formula	system	method	remark	oxygen-17 quadrupolar coupling C_Q [MHz]
amorphous InGaZnO4 with a low mass density of 4.75 g cm⁻³	O atom (bonded to 2 Ga and 1 Zn at 1.83 to 2.01 Å), pristine, quenched model 6	LAK on r²SCAN geometries	such values missed their lab check; a learned potential made the glass	5.48